Calculated properties

Crystal & Case & Theory & Remark & Core-level Rh 3d5/2 binding energy (from the Fermi level, calibrated to one measured line) [eV] & Core-level Rh 3d5/2 binding-energy shift (relative to the substrate's own line) [eV] \\
\hline
adsorbate-free Rh(111) & surface Rh atom (bonded to 9 Rh, and to Cl and Nb of the adsorbate; 0.2 Å above the adsorbate-free surface's top heavy atom; one of 2 alike) beside intact adsorbed NbCl5, adsorbate coverage of 1.01 per nm² & RPBE ΔSCF on r²SCAN+rVV10 geometries & its lab check passed, but had no case like this; at best metastable, as a reacted form is lower & 307.01 & -0.20 \\